* fluorinated m-HfO$_{2}$($\bar{1}$11) at a coverage of 18.3 F atoms nm⁻², surface Hf atom (bonded to 3 O, 4 F and H; 2.2 Å below the adsorbate-free surface's top heavy atom) beside intact adsorbed Si2H6, coverage 0.76 per nm²: r²SCAN ΔSCF on r²SCAN+rVV10 geometries (remark: its lab check passed, but had no case like this; the surface is metastable, as it has a lower form; less sure, as electrons probably drifted into a level that the hole pulls down; less sure for a transition metal in a compound) core-level Hf 4f7/2 binding-energy shift (relative to the substrate's own line) 0.94 eV, final-state (screening) part of the Hf 4f7/2 shift (relative to the substrate's own line) 0.18 eV